| compound | space group | case | method | remark | result |
|---|---|---|---|---|---|
| ZnSn(BO3)2 | R-3 | - | Boltzmann equation in the hybrid HSE06 | - | off-diagonal fraction κOD/κL at 300 K from phonon Boltzmann transport at the HSE06 level 2.94 %; lattice thermal conductivity anisotropy ratio κ_max/κ_min at 300 K (BTE, HSE06) 1.39; smallest principal value of the lattice thermal conductivity tensor at 300 K (HSE06) 7.15 W/m·K; mean ratio of phonon linewidth to phonon frequency at 300 K from the Boltzmann equation with HSE06 force constants 1.31 %; average lattice thermal conductivity at 300 K from the Boltzmann transport equation (HSE06) 8.99 W/m·K |
| K2AgSb | Cmcm, No. 63 | - | HSE | - | computed Eg^dir 1.95 eV |
| BiMg2GaN4 | Pmn2_1, No. 31 | - | r²SCAN | - | bulk modulus B 131 GPa |
| Ti4CO | I4_1md, No. 109 | - | r2SCAN, for the best-conducting or the mean polarisation | above a zero of ε1 at 1.48 eV that is too damped to count | lowest plasmon energy for the most conductive or the average polarisation 15.71 eV |
| NaErTi2O6 | Pmn2_1, No. 31 | - | r2SCANh | - | ε(0) 79.6 |
| Pt5InP | P4/mmm, No. 123 | - | r²SCAN | - | formation energy from the elements -0.51 eV per atom |
| Ti3WMo2B4 | Amm2, No. 38 | - | r²SCAN | - | formation energy from the elements -0.72 eV per atom |
| orthorhombic perovskite SrHfO3 | Pnma, No. 62 | temperature: 600 | HSE | - | lattice contribution to the thermal conductivity at 600 K, maximum over all directions (Boltzmann transport, HSE06) 2.48 W/m·K; orientation-averaged phonon thermal conductivity at 600 K excluding phonon-isotope scattering (BTE with the HSE06 hybrid functional) 2.47 W/m·K; four-phonon scattering fraction for heat-carrying phonons at 600 K (BTE, HSE06) 18.0 %; Λ50 at 600 K (phonon BTE, HSE06) 6.7 nm; a-axis lattice thermal conductivity at 600 K (BTE, HSE06) 2.45 W/m·K; lattice contribution to the thermal conductivity along b at 600 K (Boltzmann transport, HSE06 hybrid functional) 2.48 W/m·K |
| CaAs2O6 | P-31m | - | r²SCAN | - | magnetic moment 0.00 μB per atom |
| AlSiTe | R-3m | - | G0W0 with spin-orbit coupling | - | computed bandgap 1.79 eV |
| MgHg2CdTe4 | I-4, No. 82 | - | HSE | - | magnetic moment 0.00 μB per atom |
| InSe3 | P1, No. 1 | - | HSE06+D3 | - | atomic volume 27.4 A^3/atom |